First-principles data

Y2Co6Al3B (P-6m2), -2% uniaxial strain along [0001] by MACE-MPA-0 (machine-learned potential) -> volume 13.9 Å3/atom
ZnPtO3 (zinc platinum oxide) (Cmmm) by r2SCAN-L -> orientationally averaged effective hole mass (harmonic average) 1.439 mₑ, median of the optical transition energies 4.742 eV
WPd8 (I4/mmm), on the lattice of WRu8 by r²SCAN -> C33 380.6 GPa, C44 145.4 GPa, VRH Poisson's ratio 0.352, isotropic aggregate V_P 5.598 km/s, transverse sound velocity v_t of the polycrystalline aggregate 2.674 km/s, elastic-constant Debye temperature T_D 373.1 K
intermetallic VWIn (P3m1) by r²SCAN -> crystallographic density D_x 11.75 g/cc, nearest-neighbor distance averaged over all atoms 2.725 Å, unit cell dimension a 4.520 Å, lattice parameter c 2.793 Å, average nearest-neighbor distance at the 14-coordinate In site 2.949 Å
C10H8I2N2Pt (C2/c) by r2SCAN+D3(BJ) (remark: without LO-TO splitting) -> top zone-centre optical mode 3210 cm-1
ordered In0.6Al0.4As0.4Sb0.6 (R3m), ε_biax = -2% in the (0001) plane by r²SCAN -> unit cell dimension a 4.296 Å, lattice parameter c 54.82 Å, crystallographic density D_x 5.194 g/cc, nearest-neighbor distance averaged over all atoms 2.639 Å, shortest Sb–neighbor distance in the first coordination shell 2.659 Å, maximum first-shell bond length around antimony 2.798 Å
intermetallic HfZr3Ti3Ga (P3m1) by GGA-PBEsol -> near-Fermi-level density of states (DOS, window half-width ≈ 0.4 eV) 1.065 states/eV per atom
La2MnCuSi4 (Amm2) by LDA -> near-Fermi-level density of states (DOS, window half-width ≈ 0.2 eV) 0.713 states/eV per atom, spin polarization around the Fermi energy -39.84 %, maximum atom-resolved spin moment 1.694 Bohr magnetons
ZrSi2 (Cmcm) by r²SCAN -> maximum first-shell bond length around zirconium 2.981 Å
Ta4V6PbSi (tantalum vanadium lead silicide) (P-3m1) by r²SCAN -> near-Fermi-level density of states (DOS, window half-width ≈ 0.4 eV) 1.025 states/eV per atom
Co2AlSi2 (cobalt aluminum silicide) (P-3m1) by r2SCAN+rVV10 -> near-Fermi-level density of states (DOS, window half-width ≈ 0.2 eV) 0.282 states/eV per atom
intermetallic PtCu4In (P-6m2) by GGA-PBEsol -> enthalpy of formation 0.02 eV atom⁻¹
intermetallic MgTaRh2 (Fm-3m) by r²SCAN -> volume 15.3 Å3/atom
C8H8BrNTe2 (P2_1) by rVV10 -> crystallographic density D_x 2.897 g/cc, nearest-neighbor distance averaged over all atoms 1.287 Å, unit cell dimension a 3.841 Å, unit-cell parameter b 9.928 Å, lattice parameter c 13.76 Å, angle between the a and c axes of the conventional cell 97.97 °
VAu3 (Pm-3m) by SOGGA -> bulk modulus B_0 171 GPa
coesite (SiO2) by GGA-PBEsol -> orientationally averaged effective hole mass (harmonic average) 3.560 mₑ, median of the optical transition energies 12.82 eV